We ran DFT (LDA) on AgHg₂GaS₄ (space group #121) and found that its bulk modulus B0 is 74 GPa.

We ran MACE-MPA-0 (machine-learned potential) on V₇Ag (space group #139) and found that its bulk modulus B0 is 142 GPa.

When WMn₂Ni (space group #123) is calculated with DFT (PBEsol), the bulk modulus B0 is 277 GPa.

When Zr₃NbCN₃ (space group #38) is calculated with PET-OMat-S (machine-learned potential), the bulk modulus B0 is 241 GPa.

When Tl₂Se (dithallium selenide) (space group #164) is calculated with DFT (LDA) (remark: doubtful: it relaxed to a cell whose proportions differ from the given one's by over 8%), the bulk modulus B0 is 28 GPa.

We ran BEEF-vdW on Rb₂TaBr₆ (space group #225) and found that its bulk modulus B0 is 11 GPa.

When RuAl₃Co₂ (space group #156) is calculated with PET-OMat-S (machine-learned potential), the bulk modulus B0 is 128 GPa.

We ran SevenNet-l3i5 (machine-learned potential) on Mg6GaAl (space group P4/mmm) and found that its bulk modulus B0 is 42 GPa.

We ran DFT (PBEsol) on Fe₆GaCd (space group #123) (remark: doubtful: the cell is unstable against strain in DFT) and found that its bulk modulus B0 is 168 GPa.

We ran PET-OMat-S (machine-learned potential) on LaCo₆As₂ (space group #123) and found that its bulk modulus B0 is 117 GPa.

We ran DFT (r2SCAN) on CuIn3As2S2 (space group P-4m2) and found that its bulk modulus B0 is 64 GPa.

We ran MACE-MPA-0 (machine-learned potential) on Ba2CN2Cl2 (space group C2/m) and found that its bulk modulus B0 is 36 GPa.